First-principles data

According to r2SCAN+rVV10, P42/nmc HfO2 containing 6.25 cation% La, 6.25 cation% Sc and compensating vacancies on 3.12% of O sites (stress-free, one quasi-random Hf28La2Sc2O62 cell) (remark: the tetragonal cell is distorted, and is tetragonal only on average) has an effective CN of La of 7.2, a mean bond length around La of 2.450 angstrom, an effective CN of Hf of 6.7, a mean bond length around Hf of 2.136 angstrom, an effective CN of Sc of 6.3 and a mean bond length around Sc of 2.134 angstrom.